Calculated properties

magnesium phosphide [Ia$\bar{3}$] by r2SCAN+rVV10 → E$_f$ -0.81 eV/atom; vs experimental value: formation enthalpy -464.6 kJ/mol (298 K, relative to white phosphorus)
CuSn12Si16As3 [P1] by r²SCAN → E$_f$ 0.13 eV/atom
SrGeO3 [P21/c] by r2SCAN+rVV10 → E$_f$ -2.55 eV/atom
Ba2Ti11O24 [P-1] by HSE06 → E$_f$ -3.18 eV/atom
aluminium arsenate [Pbcn] by r²SCAN → E$_f$ -2.03 eV/atom; vs experimental value: AlAsO4 (P3121): formation enthalpy -1431.1 kJ/mol (298.15 K)
Ba$_2$ClErO$_3$ [P4/nmm], no spin by r²SCAN → E$_f$ -3.30 eV/atom
KAsSe2 [Cc] by r²SCAN → E$_f$ -0.73 eV/atom
KCaAs [P4/nmm] by r²SCAN → E$_f$ -1.04 eV/atom
GdI$_6$Sb [R3] by r2SCAN+rVV10 → E$_f$ -0.98 eV/atom
Hf3As4 [I-43d] by r2SCAN+rVV10 → E$_f$ -0.93 eV/atom
In24Al7SbN32 [P1] by HSEsol → E$_f$ -0.28 eV/atom
Mg9Ge5 [P63/m] by r²SCAN → E$_f$ -0.27 eV/atom
Ge$_3$Ti$_3$V$_2$ [P6$_3$/mcm], no spin by r2SCAN+rVV10 → E$_f$ -0.69 eV/atom
F$_{48}$Ga$_7$ReTa$_8$ [P1] by r²SCAN → E$_f$ -2.97 eV/atom
Ba$_7$MnO$_{48}$Ru$_{16}$ [P31m] by r²SCAN → E$_f$ -1.60 eV/atom
ErCoSi [Pnma] by r²SCAN → E$_f$ -0.71 eV/atom